r2SCAN+rVV10 run on ScRhGe in Pnma finished: frequency of ⁴⁵Sc's highest NQR line = 1.89 MHz